DFT results

r2SCAN+rVV10 gives a loss peak (mostly the antisymmetric C-H stretch of CH3 bonded to Si) in the infrared difference spectrum (after less before, reacting groups only, field normal to the surface, 20 cm-1 line width) of the step O-SiMe3* + GaMe3 → O-GaMe2* + SiMe4 (earlier: SiMe3(NMe2) binds at O-H and loses NMe2 as HNMe2) on α-cristobalite SiO$_2$(101) with a single-silanol density of 4.9 nm⁻² (1.6 nm² supercell) (remark: not checked against measurements; the product may have lower forms) an infrared intensity lost (per cell, as that of one line of the same height) of 13 km/mol.

r2SCAN+rVV10 predicts that La-substituted polar orthorhombic HfO$_2$ with La on 6.25% of cation sites and 1.56% of the O sites vacant to compensate it (-2% biaxial strain relative to the polar phase's (111) plane, lowest-energy orientation for this phase, one Hf$_{30}$La$_2$O$_{63}$ SQS cell) has an effective coordination number of La of 6.8, a mean bond length of La of 2.391 Å, an effective coordination number of Hf of 6.6, a mean bond length of Hf of 2.115 Å, an effective coordination number of O of 3.3 and a mean bond length of O of 2.119 Å.

PBEsol predicts that amorphous Ti36Si24N40 (melt-quenched) (remark: not fully relaxed; a learned potential made the glass) has a shortest distance from Si to the nearest Si of 2.30 Å, a shortest distance from Si to the nearest Ti of 2.43 Å, a shortest distance from Si to the nearest N of 1.68 Å, a shortest distance from Ti to the nearest Ti of 2.65 Å, a shortest distance from Ti to the nearest N of 1.85 Å and a shortest distance from N to the nearest N of 2.41 Å.

PBEsol on HSE06 geometries gives a regular Si-Si bond with added NH (charge 0; 1.2 Å into the Si from the interface; nearest its centre are N at 0.2 Å, H at 1.1 Å and Si at 1.6 Å) in a stack of atomistic model 3 of SiO$_2$ on the (001) surface of silicon (remark: atoms' shifts narrowly missed their lab check; one small model of the interface) an initial-state Si 2p binding-energy shift caused by the defect (one atom 3.8 Å from the defect's centre) of 0.01 eV, an initial-state Si 2p binding-energy shift caused by the defect (one atom 3.9 Å from the defect's centre) of 0.02 eV, an initial-state Si 2p binding-energy shift caused by the defect (mean over 2 atoms 4.0 Å from the defect's centre) of 0.13 eV, an initial-state O 1s binding-energy shift caused by the defect (one atom 4.2 Å from the defect's centre) of 0.11 eV, an initial-state Si 2p binding-energy shift caused by the defect (one atom 4.3 Å from the defect's centre) of 0.06 eV and an initial-state Si 2p binding-energy shift caused by the defect (one atom 4.8 Å from the defect's centre) of -0.03 eV.

r2SCAN+rVV10 predicts that the etch step Cl2(g) → Cl (on 2 Au) + Cl (on 3 Au) (Cl2 breaking its Cl-Cl bond) on adsorbate-free Au(111) (surface unit cell of 1.16 nm²) (remark: not checked against measurements) has a reaction energy (from the separated reactants to the product) of -2.70 eV.

r2SCAN gives fluorine diffusion along the Σ5 (310)[001] symmetric tilt grain boundary in fcc copper (remark: this method missed its lab check) a segregation energy from its most stable site in bulk Cu (negative if bound) of -1.10 eV.

r2SCAN+rVV10 gives an unsupported ultrathin film of rutile-phase GeO$_2$ (P42/mnm) consisting of 4 cation planes parallel to (110) (1 added O per 36 Å² on each face, bound as peroxide, 2×1 supercell) (remark: not checked against measurements) an effective coordination number in cation layer 1 (counted from the surface, mean of both faces) of 5.6 and an effective coordination number in cation layer 2 (counted from the surface, mean of both faces) of 6.0.

rev-vdW-DF2 gives the reaction Ru(Me-amd)2(CO)2* → Ru(Me-amd)(CO)2* + Me-amd* on Ru(0001) precovered with 5.0 CH3 per nm² (1.59 nm² cell, Me-amd: N,N'-dimethylacetamidinate) (remark: this method missed its lab check on clean surfaces' barriers; DFT didn't follow the whole path) an activation barrier from the adsorbed reactant of 0.60 eV.

r2SCAN+rVV10 gives an N atom (in a molecule with no bond to the surface; bonded to 2 C) of intact adsorbed 1,2,4-triazole on (OH + H)/Si(100)-(2×1) (one pair per dimer, all OH on one side of the row) (coverage = 0.85/nm2) (remark: the surface is metastable, as it has a lower form) a shortest bond length N-C of 1.32 Å, a longest bond length N-C of 1.35 Å and a height above the adsorbate-free surface's top heavy atom of 2.6 Å.

PBE0-D3(BJ)//ωB97X-D3(BJ) gives gaseous Mn(OH)(acac) (name: (acetylacetonato)(hydroxo)manganese) (remark: not checked against measurements) a vertical ionization energy of 8.28 eV, an adiabatic ionization energy of 7.42 eV, a vertical electron affinity of 0.18 eV, an adiabatic electron affinity of 0.47 eV and an anion vertical detachment energy of 0.77 eV.

PBEsol ΔSCF on r2SCAN geometries gives a F–Ti defect pair (F$_\text{C}$–Ti$_\text{Si}$) in 4H-silicon carbide (4H polytype, charge +3, on the C site with 4 Si at 1.88 to 1.90 Å and the Si site with 4 C at 1.88 to 1.89 Å, atom: F with 3 Si at 1.92 to 2.36 Å and 1 Ti at 2.02 Å, part of the defect) (remark: such values missed their lab check, which had only other elements) a core-level F 1s binding-energy shift (relative to F on C's site at charge +1) of 1.29 eV.

optB86b-vdW on r2SCAN geometries predicts that Ga impurity in Ru$_2$Al$_3$ [I4/mmm] (rich limits from the elemental reference phases or the onset of spontaneous vacancy formation, neglecting secondary compound phases) (remark: the same calculation in r2SCAN missed its lab check; this route is in doubt) has an equilibrium activation energy of diffusion by Ru vacancies, from its most stable site (Ru-rich) of 7.43 eV, an equilibrium activation energy of diffusion by Al vacancies, from its most stable site (Ru-rich) of 2.63 eV, an equilibrium activation energy of diffusion by Ru vacancies, from its most stable site (Al-rich) of 3.48 eV and an equilibrium activation energy of diffusion by Al vacancies, from its most stable site (Al-rich) of 4.25 eV.

r2SCAN on r2SCAN+rVV10 geometries predicts that reacted SiMe3Cl (split into C3H9Si (on O) and Cl (on W)) on O(2×1)/W(110) with threefold-hollow adsorption at θ_O = 0.5 (coverage = 0.88/nm2) (remark: other products may be lower) has a work function with the adsorbate of 4.32 eV.

HISS predicts that interstitial Ga near the interface of amorphous SiO2 on amorphous InGaZnO4 (model 2) (2.3 Å into the amorphous SiO2 from interface 2, bonded to 5 O at charge +3, bonded to 1 O at charge +1) (remark: one site in one model; a metastable level in HSE06; its depth differs with its charge; the same calculation in HSE06 missed its lab check) has a transition level above valence band of amorphous InGaZnO4 (+2/+1) of 2.24 eV.

HSE06 predicts that interstitial H near the interface of Si3N4 on the polar faces of GaN (5.0 Å into the amorphous Si3N4 from interface 1, the Ga face, (0001), of GaN against Si3N4, bonded to 1 N at charge +1, bonded to 1 Si at charge -1) (remark: one site in one model; its depth differs with its charge; this method missed its lab check) has an effective correlation energy U (charge 0) of -3.27 eV.

LAK on r2SCAN geometries gives heavily magnesium-doped AlSb (F-43m, 1.1×10²¹ dopant atoms/cm³ on 6.25% of the aluminum sites) (non-SOC calculation, ordered array of charge-neutral dopants, undoped r2SCAN+rVV10 cell parameters) (remark: the same calculation in HSE06 missed its lab check) a calculated change in the band gap (undoped host with as many holes in jellium) of 0.028 eV, an optical effective mass (undoped host with as many holes in jellium) of 0.449 m_e and a unscreened plasma energy (undoped host with as many holes in jellium) of 1.81 eV.